{"formula": "half-Heusler MnPtSn", "sg": "F-43m", "xc": "PBE0", "ΔEf [eV/atom]": -0.63}
{"formula": "Pt2AuBi8", "sg": "C2/m", "xc": "r2SCAN+rVV10", "Vzz at the Pt nucleus [×10²¹ V/m²]": -8.39, "Pt quadrupolar asymmetry parameter ηQ": 0.55, "Vzz at the Au nucleus [×10²¹ V/m²]": -22.0, "Au quadrupolar asymmetry parameter ηQ": 0.26, "Au NQCC (absolute value) [MHz]": 291, "highest-frequency Au NQR line [MHz]": 147}